First-principles data

RPBE+D4 predicts that substitutional Al on a Si site at the C54 TiSi2(001)/bilayer graphene coincidence interface (1 solute per 0.59 nm², 1:4 surface-cell match, 0.1° rotation, graphene strained -2.8% and -3.4%, a < b < c setting) (remark: not checked against measurements; an idealized interface, with no sites tried inside the graphene) has a segregation energy at the most stable site, relative to a substitutional site in bulk TiSi2 (negative = favorable segregation) of -0.80 eV.

DFT-r2SCAN predicts that Cl substituting for Si at the metastable form of the coincidence interface of C54 TiSi2(001) with N-terminated TiN(111) (on Si site 2.9 Å from the interface plane, solute coverage 1 atom/1.38 nm², coincidence of 7:19 surface cells, twist angle 4.2°, in-plane strain in TiN of -3.1% and -3.6%, axes ordered a < b < c) (remark: not checked against measurements; an idealized interface, with no sites tried inside the TiN; the clean interface may be only metastable) has an energy of the segregated solute minus that of the solute on a substitutional site in bulk TiSi2 of -1.21 eV.

RPBE gives substitutional As on a Si site at the metastable C54 TiSi2(001)/N-terminated wurtzite AlN(000-1) coincidence interface (0.79 nm² per solute atom, 4:9 coincidence of surface unit cells, 0.1° in-plane rotation, strain in AlN of 2.5% and 1.9%, a-axis shortest and c-axis longest) (remark: not checked against measurements; an idealized interface, with no sites tried inside the AlN; the clean interface may be only metastable) a segregation energy at the most stable site, relative to a substitutional site in bulk TiSi2 (negative = favorable segregation) of -0.16 eV.

DFT-r2SCAN predicts that substitutional Ni on the Ti site at the coherent C54 TiSi2(001)/O-terminated α-quartz SiO2(0001) interface (0.59 nm² per solute atom, 1:1 coincidence of surface unit cells, 0.1° in-plane rotation, strain in SiO2 of -2.9% and -3.4%, a-axis shortest and c-axis longest) (remark: not checked against measurements; an idealized interface, with no sites tried inside the SiO2) has a segregation energy at the most stable site, relative to a substitutional site in bulk TiSi2 (negative = favorable segregation) of -1.38 eV.

DFT-r2SCAN gives Co_Ti at the (131) twin boundary in C54 TiSi2 (1 solute atom per 0.73 nm², axes chosen with a < b < c) (remark: not checked against measurements) a segregation energy at the most stable site, relative to a substitutional site in bulk TiSi2 (negative = favorable segregation) of -0.76 eV.

DFT-PBEsol gives substitutional Mg on a Ti site at the C54 TiSi2(001)/Si-terminated 3C-SiC(111) coincidence interface (0.59 nm² per solute atom, 3:7 coincidence of surface unit cells, 10.7° in-plane rotation, strain in SiC of 1.6% and 1%, a-axis shortest and c-axis longest) (remark: not checked against measurements; an idealized interface, with no sites tried inside the SiC) a segregation energy at the most stable site, relative to a substitutional site in bulk TiSi2 (negative = favorable segregation) of -1.20 eV.